DFT results

Calculations on a Zn atom (bonded to 3 O; 3.58 Å from the defect) at interstitial H (charge -1; as a hydroxyl; nearest metals Ga at 2.5 Å, Ga at 2.7 Å, In at 2.7 Å, Ga at 3.3 Å and Zn at 3.3 Å) in low-density a-InGaZnO4 model with ρ = 5.24 g·cm⁻³ with HSE06 on r²SCAN geometries (remark: such values missed their lab check; a learned potential made the glass; metals trap two of the electrons, and in HSE06 such forms are almost never as stable as charge +1; includes a lasting rearrangement of the glass) yield a quadrupole coupling C_Q of ⁶⁷Zn of 54.8 MHz.